DFT results

| crystal | symmetry | system | functional | remark | result |
|---|---|---|---|---|---|
| WSi2 (tungsten disilicide) | - | (2 1 -1) face, C11b structure, unreconstructed, vicinal to (110), second lowest-energy edge termination in PBEsol at midway chemical potentials, whose least coordinated atom is Si with 5 neighbours, with 1 more Si atom per period than the crystal and its terraces would have | RPBE on rescaled PBEsol geometries | not checked against measurements | surface energy (chemical potentials midway between the pure elements' limits) 2.23 J/m² |
| dissociative electron capture by gaseous TaCl5(AsH3) to give TaCl4(AsH3)⁻ and atomic chlorine | - | - | r2SCAN-D4//ωB97X-D3(BJ) | not checked against measurements | thermochemical threshold energy at 0 K 1.95 eV |
| (111) facet of In2O3 in the bixbyite structure, hydroxylated to 3.4 bridging OH per nm² | - | Hf atom (in C9H24HfN3; bonded to 3 N, and to 2 O of the surface) of the adsorbed product of the step O-H* + Hf(NEtMe)4 → O-Hf(NEtMe)3* + HNEtMe, adsorbate coverage of 0.56 per nm² | r2SCAN+rVV10 | the product may have lower forms | shortest bond length Hf-N 2.06 Å; longest bond length Hf-N 2.20 Å; shortest bond length Hf-O (to the surface) 1.91 Å; longest bond length Hf-O (to the surface) 2.24 Å; height above the adsorbate-free surface's top heavy atom 1.5 Å |
| gaseous YCp3 | - | name: tris(cyclopentadienyl)yttrium | B2GP-PLYP-D3(BJ)//ωB97X-D3(BJ) | not checked against measurements; more diffuse functions might bind the anion more | adiabatic electron affinity 0.32 eV; anion vertical detachment energy 0.25 eV |
| wurtzite CoO(0001) with 5.7 bridging OH per nm² (a model of native cobalt oxide) | - | reaction MoCl5 → MoCl4* + Cl* at a full inhibitor layer of aniline (bound by aniline + OH* → C6H6N* + H2O; 3.6 per nm²), less one molecule per cell,, 1.40 nm² supercell, gas pressure 10 Pa | transition-state theory on HSE06-D3(BJ)//r2SCAN+rVV10 | not checked against measurements; a higher saddle may lie on the way; a product has no bond to the surface, and might desorb; from a constrained structure, not a true saddle; its electronic state is in doubt; with estimated vibrations | log10 of the net rate per site in s⁻¹, ignoring competing reactions (250 °C) 4.1; log10 of the net rate per site in s⁻¹, ignoring competing reactions (400 °C) 4.1; log10 of the net rate per site in s⁻¹, ignoring competing reactions (550 °C) 4.0 |
| isolated Ru atom on suspended defect-free single-layer 2H-WSe2, strained 4% biaxially in tension | - | in its adsorbed configuration | r2SCAN+rVV10 | this method missed its lab check | distance from the sheet's mid-plane 2.68 Å |
| cubic scandia | Ia-3 | hydrogen at an interstitial site (H(i)), charge +1, atom: O with 1 H at 1.00 Å, 4 Sc at 2.20 to 2.43 Å and 1 O at 2.56 Å, 1.0 Å from the defect | r2SCAN | - | Bader charge of O (ground state) -1.43 e; change in the Bader charge of O (from the perfect crystal) -0.05 e |
| cluster of 5 ruthenium atoms on a bare (10-10)-oriented wurtzite ZnO substrate | - | lowest-energy 3D or upright configuration | r2SCAN+rVV10 | - | shortest Ru-Ru distance within the cluster 2.23 Å; shortest distance to a surface O atom 2.13 Å; net Bader charge on the cluster 0.89 e; net Hirshfeld spin moment on the cluster 1.0 μB; adhesion energy against the free cluster frozen in this shape (positive if bound) 6.55 eV |
| polar orthorhombic (Pca21) ZrO2 with Sr on 6.25% of the cation sites and compensating vacancies on 3.12% of the O sites | - | (001) film at 0% biaxial strain, one quasi-random Zr30Sr2O62 cell, single domain, axis 1 the long one and 3 along the polarization as counted from fluorite | r2SCAN | not checked against measurements | elastic constant C11 320 GPa; elastic constant C22 334 GPa; elastic constant C33 343 GPa; elastic constant C23 112 GPa; elastic constant C13 100 GPa; elastic constant C12 124 GPa |
| [TeCl6]²⁻ dissolved in water | - | octahedral, S = 0 | ωB97M-V/SMD//B3LYP-D4 with no outer waters | - | Wiberg bond order from Te to Cl 0.48 |
| 2×2 Al adatom structure of clean AlN(000-1) | - | reaction Ga(CH3)3(g) → Ga(CH3)2* + CH3* (dissociative adsorption; Ga(CH3)2 goes to the N rest atom and CH3 to the Al adatom) at an adatom and the nearest rest atom (bare Al and bare N), A = 1.00 nm² per surface cell | r2SCAN+rVV10 | - | length of the new Ga-N bond in the product 1.88 Å; length of the new C-Al bond in the product 1.95 Å |
| otherwise H-covered Si(001) with a (2×1) reconstruction | - | reaction Ge2H6(g) → GeH3* + GeH3* (dissociative adsorption) at neighbouring atoms of two dimers in one row (bare Si and bare Si), A = 2.36 nm² per surface cell | transition-state theory on HSE06-D3(BJ)//r2SCAN+rVV10 | r2SCAN+rVV10 missed its lab check on barriers; a lower path may exist | log10 of the rate of crossing the barrier in s⁻¹ (from the gas at 1 Torr, per free site, 400 °C) 1.6; log10 of the rate of crossing the barrier in s⁻¹ (from the gas at 1 Torr, per free site, 600 °C) 1.6; log10 of the rate of crossing the barrier in s⁻¹ (from the gas at 1 Torr, per free site, 800 °C) 1.7; log10 of the rate of crossing the barrier in s⁻¹ (from the gas at 1 Torr, per free site, 1000 °C) 1.7; log10 of the rate constant of crossing the barrier in s⁻¹ (from the adsorbed state, 400 °C) 7.8; log10 of the rate constant of crossing the barrier in s⁻¹ (from the adsorbed state, 600 °C) 8.7 |
| beta-gallium(III) oxide | - | substitutional zinc impurity at the gallium site (ZnGa), Ga tetrahedral site, q = -1 | r2SCAN | - | distance from Zn to O (the 3 nearest O) 1.92 Å; stretching force constant between Zn and O (the 3 nearest O) 8.4 eV/Å²; distance from Zn to O (the 4th nearest O) 1.96 Å; stretching force constant between Zn and O (the 4th nearest O) 6.1 eV/Å² |
| a-InZnO (In:Zn = 1:1) | - | 16 O atoms (those within 4 Å of the defect) at an O vacancy holding two H (charge 0; as two H on metals; the missing O was bonded to 4 In; nearest metals In at 2.1 Å, In at 2.2 Å, In at 2.2 Å, In at 2.3 Å and Zn at 3.5 Å) | r2SCAN | not checked against measurements; a learned potential made the glass | mean initial-state O 1s binding-energy shift (relative to the same atoms without the defect) -0.01 eV |
| a-InGaO (In:Ga = 1:1) | - | In atom (neighbours O at 2.08, 2.18, 2.20, 2.31 and 2.34 Å; H at 1.81 Å; nearest metal Ga at 3.10 Å; 1.81 Å from the defect) at an O vacancy holding one H (charge +1; as H on metal; the missing O was bonded to 3 In; nearest metals In at 2.0 Å, In at 2.2 Å, In at 2.5 Å, Ga at 3.4 Å and In at 3.4 Å) | HSE06 ΔSCF on r2SCAN geometries | not checked against measurements; a learned potential made the glass; without the cell's charged background, about 0.2 eV higher per unit of positive charge | core-level In 3d binding-energy shift (relative to its element's mean in the defect-free film) 0.32 eV |
| clean monoclinic HfO2(-111) surface | - | etch step CCl4(g) → CCl3 (near the surface, with no covalent bond to it) + Cl (on 1 Hf), where the CCl3 is held as a cation (CCl4 breaking its C-Cl bond), surface area of 1.31 nm² per cell | r2SCAN+rVV10 | the saddle may be that of another motion | Bader charge of the reacting Hf atom at the transition state 2.68 e; Bader charge of the reacting O atom at the transition state -1.36 e; Bader charge of the reacting C atom at the transition state 0.47 e; Bader charge of the reacting Cl atom at the transition state -0.71 e |